Relaxed structures from a DFT study of an N vacancy near the interface of Si3N4 on the polar faces of Al0.25Ga0.75N

They can include metastable forms and reference structures, such as a clean host or a free molecule. Learned potentials proposed many of the starting structures, and made any amorphous part.

A periodic cell (Al40Ga110H42N291Si100, charge -1), relaxed in HSE06:
583
Lattice="11.0371 11.4701 0 -11.9201 11.4701 0 -0.3003 -0.2072 23.7841" pbc="T T T"
H -4.218 10.335 0.026
H 7.315 10.332 0.005
N -1.278 1.228 0.5
N 0.043 6.648 0.535
N -1.711 12.694 0.463
N -0.392 18.118 0.521
N -2.308 4.434 0.692
N -2.731 15.912 0.652
N 0.759 3.546 0.85
N 2.129 8.911 0.84
N -0.912 9.694 0.823
N -7.156 11.102 0.793
N 4.32 11.082 0.751
N -4.915 13.47 0.803
N 6.557 13.467 0.803
N -8.07 14.214 0.842
N 3.397 14.194 0.824
N 0.32 15.009 0.821
N -5.816 16.519 0.756
N 5.648 16.512 0.778
N 1.692 20.39 0.847
N -1.346 21.174 0.824
N -3.173 7.388 0.924
N -6.231 8.059 0.921
N 5.252 8.054 0.906
N 1.203 11.896 0.95
N -3.603 18.865 0.896
N 3.107 5.821 0.965
N -4.003 10.438 1.007
N 7.482 10.436 0.994
N -10.274 11.909 0.966
N 2.665 17.291 0.96
Ga -3.162 13.992 1.226
Ga -1.335 7.87 1.333
Al -2.222 10.985 1.308
Al 9.259 10.987 1.321
Al -0.025 13.163 1.343
Ga 8.306 13.989 1.256
Ga -1.769 19.348 1.319
Al 0.414 1.701 1.367
Ga -0.526 4.889 1.4
Al 4.771 6.282 1.449
Ga 1.79 7.062 1.373
Al -10.631 10.21 1.423
Al 0.843 10.2 1.415
Ga -5.367 11.767 1.436
Ga 6.106 11.756 1.414
Ga -8.547 12.389 1.438
Ga 2.933 12.369 1.42
Ga -6.217 14.684 1.394
Ga 5.249 14.672 1.398
Ga 2.146 15.576 1.448
Ga -0.955 16.361 1.379
Ga -4.072 17.067 1.428
Ga 1.353 18.538 1.368
Ga 2.585 4.111 1.464
Ga -3.646 5.59 1.455
Ga -4.486 8.649 1.548
Ga 6.997 8.647 1.53
Ga -7.571 9.35 1.5
Ga 3.907 9.341 1.484
Al 4.325 17.754 1.46
N -2.248 10.945 3.228
N 9.23 10.946 3.236
N -3.12 13.998 3.24
N 0.36 1.767 3.281
N -2.686 2.525 3.26
N -0.515 4.855 3.314
N -1.376 7.847 3.294
N 0.863 10.081 3.323
N -0.078 13.234 3.26
N -0.95 16.327 3.294
N -1.813 19.321 3.282
N 0.424 21.556 3.33
N 2.577 4.063 3.409
N -3.653 5.556 3.376
N -6.65 6.338 3.379
N 4.83 6.337 3.369
N 1.732 7.119 3.369
N 6.953 8.622 3.439
N -7.577 9.331 3.425
N 3.9 9.328 3.411
N -5.387 11.686 3.379
N 6.089 11.682 3.363
N -8.422 12.436 3.386
N 3.058 12.43 3.37
N -6.253 14.802 3.354
N 5.223 14.798 3.357
N 2.139 15.532 3.396
N -4.088 17.029 3.353
N 1.295 18.592 3.366
N -4.528 8.622 3.456
Ga -1.379 1.25 3.947
Al 3.043 5.837 3.918
Ga -0.931 9.653 3.927
Ga -10.23 11.926 3.92
Ga 1.251 11.922 3.904
Ga -1.817 12.72 3.929
Ga -4.915 13.495 3.923
Ga 6.558 13.488 3.93
Ga -2.711 15.767 3.938
Al 2.602 17.306 3.917
Ga -1.37 21.126 3.928
Ga 0.804 3.53 3.971
Ga -2.276 4.294 3.96
Ga -0.033 6.614 3.997
Ga -3.147 7.348 3.985
Al -6.261 8.086 4.019
Al 5.22 8.086 4.005
Al 2.141 8.859 3.991
Ga -4.02 10.442 3.972
Ga 7.457 10.442 3.966
Ga 4.35 11.149 4.028
Ga -7.131 11.153 4.038
Ga -8.013 14.235 3.989
Ga 3.465 14.229 3.983
Ga 0.366 14.998 3.953
Al -5.826 16.535 3.966
Al 5.647 16.531 3.98
Ga -0.472 18.087 3.984
Ga -3.585 18.822 3.968
Al 1.7 20.332 3.998
N 2.996 5.842 5.845
N -5.814 16.512 5.85
N 2.558 17.313 5.845
N -1.383 1.226 5.896
N 0.772 3.543 5.925
N -2.229 4.297 5.908
N -0.035 6.556 5.945
N -3.145 7.357 5.921
N -6.286 8.129 5.898
N 5.192 8.13 5.884
N 2.163 8.849 5.892
N -9.316 8.853 5.898
N -0.945 9.646 5.878
N -4.056 10.452 5.922
N 7.423 10.455 5.916
N -10.228 11.93 5.893
N 1.254 11.928 5.878
N -1.823 12.693 5.881
N -4.933 13.427 5.894
N 6.547 13.426 5.901
N -8.027 14.22 5.929
N 3.456 14.218 5.923
N 0.335 15.013 5.906
N -2.667 15.769 5.888
N 5.666 16.511 5.864
N -0.472 18.03 5.934
N -3.585 18.832 5.904
N -1.386 21.122 5.877
N -7.111 11.128 5.987
N 4.37 11.128 5.977
Ga -2.717 2.493 6.524
Ga 2.566 4.05 6.523
Al -0.5 4.797 6.533
Ga -3.606 5.553 6.509
Ga -6.704 6.317 6.519
Ga 4.771 6.319 6.505
Al 1.719 7.091 6.491
Ga -1.368 7.87 6.541
Ga -4.503 8.641 6.513
Ga 6.975 8.646 6.501
Al -7.587 9.362 6.528
Al 3.893 9.364 6.516
Ga 0.83 10.143 6.54
Ga -2.267 10.912 6.54
Ga 9.209 10.915 6.548
Al -5.373 11.68 6.529
Al 6.107 11.681 6.534
Ga -0.056 13.204 6.541
Ga -3.158 13.963 6.499
Ga -6.253 14.727 6.525
Ga 5.228 14.724 6.538
Ga 2.13 15.518 6.513
Al -0.936 16.27 6.51
Ga -4.048 17.028 6.484
Al 1.281 18.564 6.489
Ga -1.808 19.346 6.529
Ga 0.381 1.734 6.565
Ga -10.652 10.145 6.551
Ga -8.471 12.433 6.565
Ga 3.012 12.432 6.558
N -0.495 4.778 8.427
N -3.653 5.539 8.443
N 1.717 7.085 8.38
N 6.938 8.62 8.441
N -7.564 9.319 8.418
N 3.915 9.322 8.403
N -5.388 11.673 8.432
N 6.093 11.68 8.435
N -3.168 13.954 8.437
N -0.93 16.249 8.403
N -4.101 17.012 8.416
N 1.285 18.561 8.379
N 0.41 1.687 8.531
N -2.722 2.488 8.463
N 2.602 3.996 8.482
N -6.652 6.306 8.477
N 4.817 6.305 8.461
N -1.38 7.897 8.482
N -4.537 8.614 8.457
N -10.644 10.18 8.521
N 0.838 10.178 8.51
N -2.272 10.9 8.49
N 9.205 10.905 8.493
N -8.504 12.459 8.525
N 2.978 12.462 8.516
N -0.029 13.159 8.508
N -6.297 14.741 8.48
N 5.19 14.744 8.494
N 2.172 15.468 8.47
N -1.819 19.376 8.467
Ga -0.046 6.587 9.036
Ga -3.171 7.343 9.031
Al -6.263 8.08 9.036
Al 5.213 8.08 9.016
Ga -2.728 15.763 8.999
Al -5.825 16.491 9.034
Ga -0.485 18.066 9.009
Ga -3.613 18.821 8.999
Ga -1.396 1.216 9.138
Ga 0.833 3.5 9.14
Ga -2.284 4.291 9.051
Al -5.373 5.021 9.063
Ga 3.012 5.803 9.088
Ga 2.148 8.847 9.105
Ga -9.336 8.855 9.119
Ga -4.056 10.397 9.088
Ga 7.425 10.404 9.101
Ga -7.174 11.124 9.065
Ga 4.309 11.125 9.064
Ga -1.834 12.691 9.096
Ga -4.947 13.457 9.081
Ga 6.541 13.457 9.108
Al -8.032 14.216 9.101
Al 3.457 14.216 9.103
Ga 0.406 14.97 9.111
Ga 2.579 17.274 9.085
Ga -0.924 9.68 9.193
Al -10.212 11.909 9.172
Al 1.271 11.91 9.153
Ga -1.375 21.163 9.211
N -3.147 7.355 10.939
N -6.28 8.074 10.925
N 5.189 8.064 10.897
N -2.736 15.748 10.915
N -5.811 16.448 10.924
N -0.465 18.09 10.929
N -3.59 18.827 10.902
N -2.29 4.284 10.974
N -5.355 4.985 10.957
N 2.949 5.821 11.033
N -0.031 6.616 10.959
N -7.22 11.033 11.003
N 4.256 11.032 10.997
N -1.858 12.741 11.038
N -4.896 13.431 11.049
N -8.03 14.215 10.999
N 3.461 14.218 10.999
N 2.522 17.295 11.027
N -1.408 1.265 11.07
N 0.808 3.471 11.131
N -9.319 8.804 11.094
N 2.164 8.79 11.071
N -4.057 10.393 11.052
N 7.421 10.394 11.051
N -10.242 11.892 11.089
N 1.228 11.9 11.063
N 6.598 13.436 11.075
N 0.383 14.942 11.101
N -0.933 9.732 11.212
N -1.386 21.209 11.222
Ga 4.769 6.253 11.544
Ga 6.964 8.58 11.533
Ga -0.96 16.3 11.469
Ga -4.07 17.057 11.534
Al -2.682 2.541 11.621
Ga -0.52 4.837 11.553
Ga -3.619 5.589 11.611
Ga -6.701 6.257 11.563
Ga -1.391 7.876 11.616
Ga -4.504 8.575 11.574
Al -7.567 9.255 11.607
Al 3.915 9.251 11.591
Ga -5.466 11.621 11.595
Ga 6.018 11.622 11.613
Al -0.091 13.158 11.628
Al -3.145 14.019 11.552
Ga -6.264 14.68 11.621
Ga 5.226 14.676 11.642
Ga -1.835 19.353 11.58
Al 0.348 1.678 11.664
Al 1.657 7.055 11.677
Ga -8.462 12.416 11.702
Ga 3.015 12.415 11.704
Al 1.225 18.523 11.655
Ga 2.584 4.035 11.781
Ga -2.355 11.007 11.755
Ga 2.165 15.509 11.777
Ga -10.581 10.1 11.9
Ga 0.934 10.104 11.859
Ga 9.102 11.02 11.885
H 0.31 1.441 13.241
H -0.201 12.97 13.209
H -8.253 12.551 13.287
H 3.136 12.555 13.274
N -2.472 2.895 13.422
N 4.975 6.074 13.442
N 6.943 8.217 13.401
N -5.839 11.481 13.428
N 5.608 11.48 13.435
N -2.99 14.368 13.354
N -1.138 16.592 13.379
N -3.868 17.171 13.44
N -0.675 5.168 13.481
N -3.398 5.722 13.529
N -6.484 6.103 13.461
N 1.375 7.149 13.547
N -1.507 7.78 13.505
N -4.517 8.249 13.459
N 4.038 8.671 13.541
N 0.947 18.577 13.515
N -1.95 19.209 13.47
N -7.475 8.695 13.563
N 2.909 4.247 13.658
N -6.379 14.586 13.726
N 5.142 14.6 13.745
N 2.518 15.733 13.655
N 1.56 9.828 13.808
N -2.914 11.451 13.815
N 8.548 11.461 13.751
H -0.475 15.934 13.815
H -0.023 4.489 13.908
H 4.261 9.604 13.925
N -10.072 9.772 13.918
H -5.414 14.851 13.948
Si -2.782 15.985 13.882
Si -3.57 18.811 13.938
Si -2.314 4.514 13.971
Si -3.102 7.374 14.023
Si -6.022 7.616 14.049
Si 5.459 7.585 14.022
H -7.271 9.621 13.968
H 6.115 14.855 13.953
Si -0.662 18.215 14.03
Si -0.226 6.811 14.124
Si -7.414 16.097 14.2
Si 4.118 16.111 14.219
Si 2.365 8.342 14.306
H 0.027 14.113 14.308
Si 1.882 19.787 14.33
H 0.443 2.526 14.382
H -2.174 10.962 14.367
Si 6.987 11.176 14.43
Si -4.54 11.185 14.496
Si -6.329 12.807 14.462
Si 5.232 12.81 14.491
Si 8.474 13.068 14.557
Si -3.087 13.178 14.563
N 0.531 3.315 15.032
N 0.122 14.861 15.004
Si 2.134 3.861 15.127
Si 0.908 10.615 15.106
N -4.669 12.852 15.148
Si 1.746 15.369 15.124
N 6.855 12.826 15.16
Si -10.72 10.465 15.289
H 9.696 10.465 15.264
N 1.103 12.286 15.381
N -0.795 10.666 15.527
N -2.26 4.259 15.632
N -10.486 12.099 15.608
N -2.734 15.756 15.556
N -3.529 19.216 15.631
N 5.665 7.636 15.734
N -3.032 7.855 15.725
N 6.591 10.155 15.742
N -1.814 13.309 15.747
N -8.61 14.151 15.697
N 2.943 14.221 15.715
N -0.84 18.065 15.745
N -1.36 1.717 15.843
N -5.815 7.673 15.76
N -4.915 10.183 15.801
N -7.279 11.932 15.773
N 4.237 11.953 15.786
N -0.405 6.771 15.874
N -7.269 16.269 15.926
N 4.278 16.315 15.95
N -1.418 21.997 15.889
N -8.687 8.026 16.007
N 2.789 8.051 15.997
Si -1.307 14.933 16.005
Si -0.875 3.351 16.071
Si -0.525 12.293 16.125
Si 2.606 12.658 16.147
H -2.93 16.549 16.146
H -2.399 5.045 16.249
N 1.911 5.225 16.247
Si 7.026 8.569 16.248
Si -8.936 12.597 16.199
Si -4.461 8.596 16.298
N 1.53 16.71 16.261
Si -0.138 0.712 16.514
Si -2.094 18.978 16.535
Si -1.676 7.589 16.747
Si 4.356 7.924 16.726
Si -7.136 7.955 16.742
N 1.291 10.041 16.748
N -10.417 9.724 16.834
Si -6.238 10.876 16.79
Si 5.301 10.858 16.755
Si -7.436 14.783 16.818
Si 4.113 14.823 16.841
H -5.524 13.532 16.927
H 6.015 13.551 16.913
Si 3.408 5.377 17.047
Si 0.459 5.715 17.013
Si 0.059 17.201 16.965
Si -0.36 10.218 17.147
Si 3.02 16.874 17.058
Si -1.007 20.868 17.296
Si 2.516 9.172 17.434
N -7.305 9.599 17.382
N 4.253 9.57 17.361
N -0.851 15.692 17.447
N -0.437 4.179 17.495
Si -9.025 9.12 17.508
N -6.26 13.834 17.568
N 5.281 13.85 17.565
H -4.674 6.104 17.718
H -5.104 17.559 17.689
N -1.181 8.934 17.78
N 2.163 12.848 17.792
N 4.037 6.695 17.927
N -0.581 11.81 17.853
N -9.268 12.76 17.863
N -2.504 17.971 17.873
N 3.476 3.993 18.049
N -2.074 6.454 17.954
N -4.421 8.793 18.014
N 7.146 8.796 17.965
N -5.108 11.606 18.04
N 6.427 11.59 18.009
N 3.605 18.199 17.956
H -10.098 12.216 18.141
N 3.084 15.49 18.068
N 0.03 0.662 18.157
H 1.607 12.112 18.198
N 0.158 18.353 18.335
N 0.606 6.75 18.43
Si -3.956 17.519 18.61
Si -3.548 6.049 18.666
Si -4.124 10.389 18.733
Si 7.437 10.394 18.704
H -3.228 13.684 18.729
Si -9.227 14.179 18.813
Si 2.237 14.226 18.795
Si -1.45 3.917 18.931
Si -1.835 15.41 18.889
Si -6.045 12.784 19.017
Si 5.51 12.77 18.976
N -2.249 13.728 18.988
N -1.927 2.284 19.149
Si -1.342 18.096 19.143
N -3.135 4.505 19.244
Si -0.901 6.532 19.235
N 2.116 8.856 19.17
N -3.537 15.956 19.173
N -9.393 8.889 19.272
N -2.504 10.704 19.34
N 9.03 10.75 19.34
Si -1.551 12.186 19.264
Si -1.101 0.807 19.361
Si 6.549 8.165 19.53
Si -1.369 9.323 19.477
H 8.153 13.75 19.472
Si -1.579 20.993 19.549
Si 4.287 6.31 19.646
Si -4.988 8.158 19.58
Si 3.815 17.789 19.673
Si 1.609 7.278 19.771
N 4.567 11.452 19.792
N 0.843 14.53 19.808
Si 1.135 18.774 19.8
N 1.354 3.05 19.868
N -0.537 5.005 19.942
N -6.919 11.418 19.854
N -0.953 16.556 19.862
N -8.029 13.776 19.959
N 3.345 13.804 20.012
N -6.477 16.418 20.013
N 4.962 16.419 20.047
N 2.581 5.89 20.124
N -3.985 6.908 20.121
N -6.594 7.96 20.133
N 4.936 7.956 20.071
N 6.68 9.79 20.139
N 2.09 17.355 20.086
N -4.356 18.386 20.069
N -1.967 19.396 20.057
N -1.577 7.802 20.168
N -4.827 9.778 20.186
N -5.481 14.003 20.206
N 5.964 14.005 20.204
Si -4.4 4.136 20.31
Si -4.794 15.584 20.268
N -0.015 9.914 20.416
Si 1.733 10.08 20.403
N -9.743 11.825 20.433
N 1.712 11.807 20.351
Si 0.68 16.163 20.445
Si 1.141 4.677 20.471
Si -9.724 10.111 20.544
Si 4.822 9.775 20.615
Si 3.347 12.225 20.643
Si -6.989 14.877 20.608
Si 4.45 14.863 20.612
Si -6.675 9.774 20.69
Si -8.117 12.24 20.682
N -0.401 21.391 20.793
Si 1.144 1.621 20.942
H -0.368 10.726 20.934
Si 0.699 13.091 20.893
N -0.917 12.421 20.994
N -0.471 0.968 21.101
Si -3.151 18.942 21.249
Si -2.775 7.411 21.326
H 0.157 8.245 21.338
H -0.73 22.226 21.284
N 0.702 7.386 21.394
N 0.262 18.845 21.404
H -0.228 19.748 21.408
N 3.173 9.912 21.484
N -8.294 9.908 21.591
Si 7.301 10.135 21.739
Si -4.188 10.125 21.776
N -3.529 11.782 22.008
N 7.947 11.796 22.023
N -4.557 15.844 22.013
N -4.138 4.364 22.051
N 8.257 8.801 22.148
N 0.786 4.857 22.187
N -1.932 6.061 22.22
N -3.245 8.782 22.188
N 5.563 10.175 22.224
N 0.329 16.314 22.159
N -2.348 17.555 22.164
N -5.906 10.183 22.285
H -4.338 12.331 22.314
H 7.134 12.331 22.343
N 3.642 12.423 22.324
N -7.392 15.149 22.261
N 4.077 15.129 22.275
Si -1.65 1.293 22.419
N 1.694 2.336 22.424
N -1.367 3.077 22.417
H -6.034 6.161 22.417
H 5.475 6.177 22.392
N -7.806 12.454 22.357
Si -2.094 12.754 22.362
N 1.236 13.785 22.383
N -1.802 14.536 22.362
Si -0.163 6.261 22.487
Si -0.597 17.732 22.476
Si -2.521 4.438 22.701
Si -2.946 15.926 22.658
Si 4.079 10.84 22.781
Si -7.387 10.868 22.832
Si 5.317 16.242 22.809
Si -6.14 16.256 22.782
Si 0.382 3.382 22.908
Si -8.478 13.919 22.905
Si 2.99 13.893 22.885
Si -0.063 14.838 22.879
H 1.893 8.687 23.604
H -1.269 9.462 23.586
H 1.466 20.178 23.612
H -1.692 20.954 23.585
H -3.525 7.335 23.699
H -6.503 7.9 23.686
H 4.98 7.892 23.671
H -3.95 18.811 23.668
